P substituting for one Ru atom at a depth of 4.2 Å in Al/Ru-terminated RuAl(110) by rev-vdW-DF2 => perpendicular height of phosphorus measured from the outermost atoms of the clean surface -3.82 Å, off-center displacement of P 0.53 Å, shortest P–Al distance 2.44 Å, shortest P–Ru distance 2.53 Å, Bader net atomic charge Q(P) -1.04 e, maximum host-atom displacement Δr_max 0.38 Å